DFT results

Task: estimate the r²SCAN+rVV10 with HSE06 band edges result for the point defect V_C in C₈H₈Cu₂N₈ [#14] (defect on 4e at 0.44, 0.56, 0.8, at the chemical potentials of the phases the host would decompose to).
Answer: formation energy with Fermi level in mid gap 1.56 eV

Task: estimate the r²SCAN+rVV10 with HSE06 band edges result for the point defect Sb_S in YSbS₃ [#11] (Wyckoff site 2e at 0.46, 0.25, 0.33, growth conditions giving the lowest defect formation energy).
Answer: formation energy with Fermi level in mid gap 1.16 eV

Task: estimate the r²SCAN with HSE06 band edges result for the point defect V_S in Cu₂ZnSiTe₃S [#8] (optimal growth conditions for forming the defect).
Answer: formation energy with Fermi level in mid gap 2.12 eV

Task: estimate the r²SCAN with HSE06 band edges result for the point defect Gd_Na in NaTa₃O₈ [#72] (optimal growth conditions for forming the defect) (remark: further charges may be stable).
Answer: formation energy with Fermi level in mid gap -3.17 eV

Task: estimate the r²SCAN+rVV10 with HSE06 band edges result for N on As's site in monoclinic SiAs [C2/m] (site 4i at 0.33 0 0.33, in the growth that favours it most).
Answer: formation energy with Fermi level in mid gap 1.65 eV

Task: estimate the r²SCAN with HSE06 band edges result for interstitial H in KCuZrSe3 [Cmcm] (in the growth that favours it most).
Answer: formation energy with Fermi level in mid gap 1.72 eV

Task: estimate the r²SCAN with HSE06 band edges result for S vacancy in Cu2MgSiS4 [Pmn21] (site 2a at 0 0.36 0.89, in the growth that favours it most) (remark: further charges may be stable).
Answer: formation energy with Fermi level in mid gap 2.41 eV

Q: What does r²SCAN with HSE06 band edges give for the point defect Li_Be in BeCN₂ [#122] (in equilibrium with the host's decomposition products) (remark: further charges may be stable)?
A: The formation energy with Fermi level in mid gap is 0.28 eV.